With r2SCANh, we obtain for Cs10Bi8Cu4S19 [R3m] an energy of formation of -0.81 eV per atom.